First-principles data

## Tl₂InGaTe₄ in No. 121
r2SCAN+rVV10 results
density ρ: 7.21 g/cc
E_compound − E_competing phases: 3 meV atom⁻¹
cohesive energy E_c: 3.01 eV per atom

## Be(HF₂)F in No. 19
PBE results
density ρ: 1.50 g/cc
E_compound − E_competing phases: -12 meV atom⁻¹
cohesive energy E_c: 4.47 eV per atom

## K₂Pt in No. 194
r2SCAN+rVV10 results
density ρ: 5.28 g/cc
E_compound − E_competing phases: 173 meV atom⁻¹
cohesive energy E_c: 2.62 eV per atom

## KFeO₂ in No. 33
r2SCAN+U results
density ρ: 3.28 g/cc

## ThPt6B3 in P-6m2
r2SCAN results
density ρ: 14.91 g/cc
cohesive energy E_c: 6.46 eV per atom
N(E_F): 0.32 per eV per atom

## Fe6Co2C in I4/mmm
r2SCAN results
density ρ: 7.71 g/cc
E_compound − E_competing phases: 145 meV atom⁻¹
cohesive energy E_c: 4.98 eV per atom
N(E_F): 0.30 per eV per atom

## SmMo₂Si₂C in No. 123
r2SCAN results
density ρ: 7.17 g/cc
E_compound − E_competing phases: 22 meV atom⁻¹
N(E_F): 0.46 per eV per atom

## half-Heusler MnPtSn in F-43m
PBE results
density ρ: 10.20 g/cc
E_compound − E_competing phases: 78 meV atom⁻¹
cohesive energy E_c: 4.51 eV per atom
N(E_F): 0.68 per eV per atom

## Ba3CrS5 in P63/mcm
r2SCAN+rVV10 results
density ρ: 4.71 g/cc
E_compound − E_competing phases: 48 meV atom⁻¹
cohesive energy E_c: 4.77 eV per atom
N(E_F): 0.06 per eV per atom

## LaAuS in No. 62
r2SCAN+rVV10 results
density ρ: 8.01 g/cc
cohesive energy E_c: 5.27 eV per atom

## NaTe₃ in No. 165
r2SCAN+rVV10 results
density ρ: 5.27 g/cc
E_compound − E_competing phases: 6 meV atom⁻¹
cohesive energy E_c: 2.63 eV per atom

## UMoO₅ in No. 17
r2SCAN+rVV10 results
density ρ: 7.12 g/cc
cohesive energy E_c: 6.60 eV per atom

## LiCuMnSe₂ in No. 156
r2SCAN results
density ρ: 4.96 g/cc
cohesive energy E_c: 3.58 eV per atom

## MgCo₂S₄ in No. 166
r2SCAN results
density ρ: 3.43 g/cc
cohesive energy E_c: 3.90 eV per atom
N(E_F): 0.106 per eV per atom

## SrBiF5 in P63/mmc
PBE results
density ρ: 6.24 g/cc
E_compound − E_competing phases: 78 meV atom⁻¹
cohesive energy E_c: 4.41 eV per atom

## Eu6Sn2NF in Fm-3m
r2SCAN results
density ρ: 7.58 g/cc
E_compound − E_competing phases: -20 meV atom⁻¹
cohesive energy E_c: 3.93 eV per atom
N(E_F): 0.38 per eV per atom